According to RPBE, the (010) facet of MgHf₂N₃ (Pnma) has an adsorption energy of H by RPBE of -0.12 eV.